| Compound | Case | Theory | Remark | Quadrupole coupling C_Q of ²H [MHz] | Field-gradient asymmetry η |
|---|---|---|---|---|---|
| amorphous InGaZnO4 | H atom (of a hydroxyl; nearest O at 0.991 and 1.83 Å; its O has In at 2.15 Å (which has 6 O), In at 2.25 Å (6 O), In at 2.51 Å (6 O)) at interstitial H (charge +1; as a hydroxyl; nearest metals In at 2.5 Å, In at 2.7 Å, Ga at 2.7 Å, Ga at 2.9 Å and In at 3.1 Å) | HSE06 on r2SCAN geometries | such values missed their lab check, which had only other elements; a learned potential made the glass | 0.220 | 0.06 |